{"compound": "tetragonal SnO2 (101) on trigonal Mg3Sb2 (10-11), fit 4", "method": "r2SCAN+rVV10", "work of separation [J/m2]": 1.32, "minimum distance across the interface d_min [Å]": 1.98, "potential step due to the interface dipole [eV]": 1.16}
{"compound": "cubic CdS (100) on tetragonal Ba2OTe (001)", "method": "r2SCAN+rVV10", "work of separation [J/m2]": 0.709, "minimum distance across the interface d_min [Å]": 2.77, "potential step due to the interface dipole [eV]": 1.17}
{"compound": "cubic HfN (100) deposited on tetragonal ZnAl2Se4 (001)", "method": "r2SCAN+rVV10 with HSE06 band edges", "remark": "this method failed a lab check: a barrier's change between two metals on one substrate", "n-SBH [eV]": 0.805, "p-SBH [eV]": 2.42}
{"compound": "trigonal La2O2S (01-11) on cubic AlP (110)", "method": "r2SCAN+rVV10 with HSE06 band edges", "valence-band offset (La2O2S minus AlP) [eV]": -0.916, "conduction-band offset (La2O2S minus AlP) [eV]": 0.901}
{"compound": "cubic Co2FeSi (111) on cubic PtIn2 (111)", "method": "r2SCAN+rVV10", "work of separation [J/m2]": 2.79, "minimum distance across the interface d_min [Å]": 2.52, "V_CPD [eV]": 0.436}
{"compound": "Fm-3m Ag(110) on Ia-3 Lu2O3(110)", "method": "r2SCAN+rVV10", "minimum distance across the interface d_min [Å]": 2.34, "potential step due to the interface dipole [eV]": 1.35}
{"compound": "tetragonal BaWO4 (101) on SiO2 (110) (I-42d)", "method": "r2SCAN+rVV10 with HSE06 band edges", "valence-band offset (BaWO4 minus SiO2) [eV]": 1.70, "conduction-band offset (BaWO4 minus SiO2) [eV]": 0.0865}
{"compound": "GeI2/PtTe2 heterobilayer", "method": "r2SCAN+rVV10 with HSE06 band edges", "remark": "this method failed a lab check: barrier for holes", "valence-band offset (PtTe2 minus GeI2) [eV]": 1.72}
{"compound": "In0.5625Al0.375Ga0.0625As–InAlAs (In fraction 0.5625) heterointerface, pseudomorphic on InP(001)", "method": "HSE06 + spin-orbit coupling", "conduction-band offset (In0.5625Al0.4375As minus In0.5625Al0.375Ga0.0625As) [eV]": 0.0931, "valence-band offset (In0.5625Al0.375Ga0.0625As minus In0.5625Al0.4375As) [eV]": 0.0282, "computed energy gap of In0.5625Al0.375Ga0.0625As [eV]": 1.17, "computed energy gap of In0.5625Al0.4375As [eV]": 1.29}
{"compound": "NaBeSb", "space_group": "P63/mmc", "method": "HSE06", "computed Eg^dir [eV]": 2.13}
{"compound": "R-3m Bi2Te3(0001) on P42/mnm MgF2(100)", "method": "r2SCAN+rVV10 with HSE06 band edges", "valence-band offset (Bi2Te3 minus MgF2) [eV]": 6.17, "conduction-band offset (Bi2Te3 minus MgF2) [eV]": -3.20}
{"compound": "cubic Cu (111) on orthorhombic CaNb2O4 (011)", "method": "r2SCAN+rVV10", "remark": "this method failed a lab check: work of separation", "work of separation [J/m2]": 1.73}
{"compound": "trigonal Si3N4 (10-10) on orthorhombic CdP2 (100)", "method": "r2SCAN+rVV10", "work of separation [J/m2]": 1.69, "minimum distance across the interface d_min [Å]": 2.14, "potential step due to the interface dipole [eV]": 0.453}
{"compound": "cubic Fe (110) deposited on cubic AlAs (110)", "method": "r2SCAN+rVV10 with HSE06 band edges", "remark": "this method failed a lab check: a barrier's change between two metals on one substrate", "n-SBH [eV]": 0.690, "p-SBH [eV]": 1.29}
{"compound": "monoclinic Ba3As14 (010) on cubic GaAs (110)", "method": "r2SCAN+rVV10", "work of separation [J/m2]": 0.598, "minimum distance across the interface d_min [Å]": 2.54, "potential step due to the interface dipole [eV]": -0.612}
{"compound": "Im-3m Nb(110) on P63/mmc Na3As(0001)", "method": "r2SCAN+rVV10", "minimum distance across the interface d_min [Å]": 2.61, "potential step due to the interface dipole [eV]": 2.64}